PBEsol (partly with r2SCAN force constants) + T-matrix and Boltzmann transport gives a substitutional Cr impurity at the Si site in β-silicon nitride (neutral, 2 unpaired electrons, 1e20 defects/cm³, averaged over directions) (remark: the same calculation in r2SCAN missed its lab check; leaves out scattering by the defect's spin or reorientation; this method makes the pure crystal's conductivity far too high) an added thermal resistivity at 300 K of 5.5 m K/kW.